First-principles data

Crystal; Space group; Functional; Result; observed
cubic gadolinium(III) nitride (GdN); Fm3̄m; r²SCAN; enthalpy of formation -1.8 eV/atom; formation enthalpy -331 kJ/mol (rock salt)
rhombohedral O₈SrTl₄V₂; R3̄m; G0W0 with spin-orbit coupling; calculated Eg 3.8 eV; -
tetragonal PRbZn; P4/nmm; r²SCAN+rVV10; "electron effective mass for density of states calculations 0.40 m_0; lightest principal electron mass 0.17 m_0; heaviest principal electron mass 2.39 m_0; energy separation to the next conduction band at the CBM 1.01 eV; hole density-of-states effective mass 2.01 m_0; mh* along the lightest direction 0.34 m_0"; -
monoclinic B₂F₇K; C2; r²SCAN+rVV10; calculated minimum vertical gap between the valence and conduction bands 8.94 eV; -